Simulation summary

formula & symmetry & system & functional & remark & result \\
\hline
monoclinic HfO₂ & No. 14 & vacant O site paired with a H interstitial, O site with 4 Hf ligands, mean bond length 2.20 Å, net spin moment 0 μB when the charge is -1 and 1 μB when it is -2 & HSE06 hybrid DFT & such barriers missed their lab check, and real ones can be far lower & classical e⁻ capture barrier (CCD curve crossing, q_initial = -1) 0.07 eV \\
monoclinic ZrO₂ & - & C at the O position, at the O site with 3 Zr neighbors (average distance 2.09 Å), spin moment 1 μB in the +1 charge state and 0 μB in the 0 charge state, with the 0 charge state in a metastable structure & r2SCAN meta-GGA & one charge is never the lowest (negative U); the host also self-traps holes; such barriers missed their lab check, and real ones can be far lower & hole capture barrier Eb (classical, CCD, initial charge state q = 0) 0.77 eV; Marcus barrier for hole capture in charge state 0 0.80 eV \\
rutile TiO₂ & - & Ir at the Ti position, total spin moment of 1 μB in the 0 charge state and 0 μB in the -1 charge state & DD-r2SCAN & depends on the cell's size; the host also self-traps holes; such barriers missed their lab check, and real ones can be far lower & hole capture barrier Eb (classical, CCD, initial charge state q = -1) 0.72 eV; Marcus barrier for hole capture in charge state -1 0.67 eV \\
zinc-blende GaAs & - & Be at the Ga position paired with a vacant Ga site, total magnetic moment 3 μB for q = -1 and 2 μB for q = -2, metastable configuration at q = -1 & DD-r2SCAN & the spin is unsure; the pair isn't bound at some charges; from an extrapolated curve; such barriers missed their lab check, and real ones can be far lower & classical e⁻ capture barrier (CCD curve crossing, q_initial = -1) 0.54 eV; Marcus-theory energy barrier to electron capture, initial charge -1 0.87 eV; hole capture barrier Eb (classical, CCD, initial charge state q = -2) 0.12 eV; Marcus barrier for hole capture in charge state -2 0.06 eV \\